Computed values

formula	space group	system	theory	remark	result
ZnTaVO6	Cm	-	HSE06+BSE	-	binding energy E_b of the lowest-energy direct exciton 0.951 eV; excitation energy of the lowest-lying bright excitonic state 3.237 eV; refractive index at 589 nm including excitonic effects 2.311
KRb3AuBr2Cl	Pm	-	HSE	-	calculated band gap E_g 4.00 eV
Ti5Pd	P2/m	-	PET-OMAD-S (machine-learned potential)	-	polycrystalline shear modulus in the Voigt-Reuss-Hill approximation 21.58 GPa; VRH-averaged elastic modulus E 60.90 GPa; Poisson's ratio from the Hill-averaged bulk and shear moduli 0.411; aggregate compressional wave velocity V_P 4.882 km s⁻¹; shear sound speed (polycrystalline) 1.897 km s⁻¹; Debye characteristic temperature from elastic data 254.3 K
MgCu6Al	P-6m2	neutral antisite aluminum on the copper sublattice (site 1 of 2), 24-atom cell, from the pure elements	WC	doubtful: it includes the strain energy of another functional's geometry	defect formation energy -0.08 eV
(110) L21 ZrNi2Ga surface	-	10.7 Å film	HSE	-	WF 3.80 eV
LaPtGe3	I4mm	-	TM	-	calculated band gap E_g 0.00 eV
CrPd6Sn	P4/mmm	neutral Sn vacancy, 32-atom cell	BEEF-vdW	-	electronic DOS in a window of about ±0.4 eV centered on the Fermi energy 1.062 states/eV per atom; spin polarisation near the Fermi level 37.38 %; total spin moment per cell 12.12 μ_B; largest local magnetic moment (spin contribution) 3.164 μ_B
(11-20) MgPbSSe surface	P-6m2	8.0 Å film	SCAN	-	VBM depth below vacuum 5.41 eV
CsVI3	P63/mmc	-	HSE12	not the ground state	calculated band gap E_g 4.20 eV
HfTi5Ga6	Immm	neutral antisite hafnium on the gallium sublattice (next to 4 Ga, 2 Hf and 6 Ti), 36-atom cell, from the pure elements	PET-OMAD-S (machine-learned potential)	-	defect formation energy 1.57 eV
(100) UPS surface	P4/nmm	11.1 Å film	GGA-PBEsol	-	electronic DOS in a window of about ±0.2 eV centered on the Fermi energy 1.766 states/eV per atom; spin polarisation near the Fermi level 81.16 %; largest local magnetic moment (spin contribution) 1.821 μ_B
(001) rock-salt lead polonide surface	-	9.9 Å film	rVV10	-	VBM depth below vacuum 4.60 eV
Pd3Pt3Ge8	P2/m	-	MACE-MPA-0 (machine-learned potential)	-	volume 17.9 A^3/atom
(100) CrIr surface	Cmmm	11.4 Å film	GGA-PBEsol	-	electronic DOS in a window of about ±0.2 eV centered on the Fermi energy 1.122 states/eV per atom; spin polarisation near the Fermi level -2.95 %; largest local magnetic moment (spin contribution) 1.277 μ_B
ordered LaAs0.5Sb0.375P0.125	I4/mmm	-	r²SCAN	-	formation enthalpy -1.69 eV atom⁻¹
(010) Y2ScAlO6 surface	P21/c	8.3 Å film	HSE	-	calculated minimum direct band gap 4.851 eV
ordered Hg0.4Zn0.6S0.8Se0.2	I-4m2	neutral antisite selenium on the mercury sublattice, 30-atom cell, from the pure elements	GGA-PBEsol	-	defect formation energy 1.91 eV
InCr3VTe8	R3m	neutral tellurium-site vacancy (next to 2 Cr, 1 In and 1 V), 26-atom cell, from the pure elements	GGA-PBEsol	-	defect formation energy 1.54 eV
1T-SiTe2	P-3m1	-	r2SCAN+rVV10	-	electronic DOS in a window of about ±0.4 eV centered on the Fermi energy 0.410 states/eV per atom
ordered Sr0.5Ca0.5UO4	P2/m	-	MACE-MPA-0 (machine-learned potential)	-	polycrystalline shear modulus in the Voigt-Reuss-Hill approximation 53.64 GPa; VRH-averaged elastic modulus E 143.0 GPa; highest Gamma-point phonon wavenumber of the calculated cell 672.0 1/cm; SrUO4–CaUO4 mixing energy (R-3m endmembers as reference) 6.218 meV per atom; Poisson's ratio from the Hill-averaged bulk and shear moduli 0.333; aggregate compressional wave velocity V_P 5.373 km s⁻¹
(11-20) PdCuSn2 surface	P-3m1	4.1 Å film	N12	doubtful	WF 3.98 eV
LaYPd2	P4/mmm	neutral H interstitial, 32-atom cell	GGA-PBEsol	-	electronic DOS in a window of about ±0.4 eV centered on the Fermi energy 0.776 states/eV per atom
Zr6FeNi	Fmmm	-	r²SCAN	-	electronic DOS in a window of about ±0.4 eV centered on the Fermi energy 0.917 states/eV per atom; spin polarisation near the Fermi level -10.71 %; largest local magnetic moment (spin contribution) 1.351 μ_B
(001) SnZnO2 surface	P-1	4.4 Å film	LDA	-	conduction band minimum below the vacuum level 3.48 eV
Y6ZrO12	R-3	neutral oxygen-site vacancy (next to 3 Y and 1 Zr), 38-atom cell	GGA-PBEsol	-	electronic DOS in a window of about ±0.4 eV centered on the Fermi energy 0.626 states/eV per atom
ZrTaSn2S8	P2/m	antimony-for-tin substitution (site 2 of 2), 1 in 4	r2SCAN+D3(BJ)	-	electronic DOS in a window of about ±0.4 eV centered on the Fermi energy 0.312 states/eV per atom
CuAg3Zn2Sn2S8	P1	-	PET-OMat-S (machine-learned potential)	-	compression modulus 53 GPa
W3SeS	Cmcm	-	TPSS	-	calculated band gap E_g 0.00 eV
LaAuS2	Pmma	-	r²SCAN	-	cell length a 5.950 Å; lattice constant b 5.862 Å; cell parameter along the c axis 5.841 Å
AgSnBi	F-43m	gold-for-silver substitution, 12.5% Au	HSE	-	electronic DOS in a window of about ±0.4 eV centered on the Fermi energy 0.313 states/eV per atom
Ti3MoGa2	P4/mmm	(110) surface, 4.5 Å film	HSE	-	WF 4.72 eV
ScCo4Al8	I4/mmm	neutral Al-on-Co antisite, 26-atom cell, from the pure elements	GGA-PBEsol	doubtful: it relaxed to a cell whose proportions differ from the given one's by over 8%	defect formation energy 1.07 eV